Computed values

Task: estimate the ωB97M-V//ωB97X-D3(BJ) result for the gas-phase dissociation SiH2Me⁺ → SiHMe⁺ + H (remark: not checked against measurements).
Answer: fragmentation energy at 0 K 3.85 eV

Task: estimate the scalar-relativistic r2SCAN result for a pair of neutral Al and Ir atoms in vacuum (state: lowest found, energy reference: free atoms) (remark: not checked against measurements).
Answer: interaction energy at a separation of 0.25 Å 9389.9 eV, interaction energy at a separation of 0.3 Å 5994.5 eV, interaction energy at a separation of 0.35 Å 4024.1 eV, interaction energy at a separation of 0.4 Å 2805.9 eV, interaction energy at a separation of 0.45 Å 1998.7 eV and interaction energy at a separation of 0.5 Å 1445.2 eV

Task: estimate the RPBE result for coherently strained Al on Ag(110) (remark: the same calculation in r2SCAN+rVV10 missed its lab check on wetting).
Answer: ΔE per atom for adding monolayer 1 from unstrained bulk metal (< 0 for wetting) 0.05 eV, energy change per atom on transferring metal from its unstrained bulk to monolayer 2 0.09 eV, energy change per atom on transferring metal from its unstrained bulk to monolayer 3 -0.10 eV, change in surface free energy from the first ML at 0 K, with the metal chemical potential set to the bulk metal 0.07 J m-2, E<sub>b</sub> per atom at 1 ML vs. free atoms (positive = bound) 3.10 eV and ΔE<sub>bury</sub> per atom (first ML beneath one substrate layer) -0.17 eV

Task: estimate the HSE06 hybrid DFT result for a vacancy of Ge in α-quartz GeO2 [P3121] (charge -1, spin 1/2, about C1 symmetry, nucleus: O with 2 Ge at 1.74 to 1.75 Å, 2.87 Å from the atom with the most spin) (remark: this charge is never the stable one).
Answer: a<sub>iso</sub>(¹⁷O) -10.9 MHz, electron–nuclear dipolar coupling constant T for ¹⁷O (A∥ = A<sub>iso</sub> + 2T) -2.92 MHz, ¹⁷O C<sub>Q</sub> -7.65 MHz, η 0.60, Voronoi spin population of the atom 0.016 electrons and PAW-sphere s spin population of the atom 0.001 electrons

Task: estimate the PBEsol + Boltzmann transport result for H-adsorbed OsAl(110) surface in the CsCl structure, 1 H atom per cell (102 Å² surface supercell) (remark: the same calculation in r2SCAN missed its lab check on pure metals; the bare face reconstructs in this cell).
Answer: fraction of drift momentum lost in surface scattering, 1 - p (0 if specular) 0.647, resistivity increase due to surface scattering times film thickness, per surface, for thick films, averaged over the direction of current flow 7.02 μΩ cm nm, resistivity increase due to surface scattering times film thickness, per surface, for thick films carrying current along [001] 2.98 μΩ cm nm, resistivity increase due to surface scattering times film thickness, per surface, for thick films carrying current along [1-10] 11.09 μΩ cm nm, defect cross-section for diffuse scattering 7.0 Å² and added resistivity × thickness versus the clean surface, scaled to one defect per nm² 0.76 μΩ cm nm

Q: What does rev-vdW-DF2 give for the band of the antisymmetric Si-C stretch of CH3 bonded to Si (mixed with the rock of CH3 bonded to Si; skeletal bend at Si bonded to two C, N and O; one mode per cell) at the reacting site after the step O-H* + SiMe3(NMe2) → O-SiMe2(NMe2)* + CH4 on amorphous SiO<sub>2</sub> with 4.1 OH/nm² (slab model with a cell area of 1.5 nm²) (remark: such values missed their lab check in r2SCAN+rVV10; one small patch, and a learned potential made the glass; the product may have lower forms)?
A: The harmonic frequency is 792 cm^-1.

Task: estimate the r2SCAN meta-GGA result for P substituting for Al at the metastable form of the coincidence interface of IrAl(110) with O-terminated α-quartz SiO2(0001) (solute at its lowest-energy site, one per 1.27 nm², with SiO<sub>2</sub> strained 1.4% and -0.6% to fit a 10:6 surface-cell match at 0° rotation) (remark: an idealized interface, with no sites tried inside the SiO2; the partner has distorted; the clean interface may be only metastable; the host has moments that may be an artifact).
Answer: closest P-Ir separation at the solute atom 2.37 Å, closest P-Al separation at the solute atom 2.96 Å, atoms-in-molecules (AIM) charge of the P solute atom 0.06 e and V<sub>Voronoi</sub> of the P solute 15.7 Å3

Q: What does r2SCAN+rVV10 give for a free-standing (-201) film of 2 cation layers cut from θ (C2/m) Al2O3 (indexed on a 11.8 × 2.9 × 5.6 Å cell, bare) (remark: this method missed its lab check; the film left that phase as it relaxed, and what it became depends on the search)?
A: The relative change in interlayer spacing from the bulk value for cation layers 1 and 2 (layer 1 at the face with the higher vacuum level) is -17.3 %.